We ran PBEsol on YLuO3 [R32] and found that its V/N is 13.8 Å^3/atom.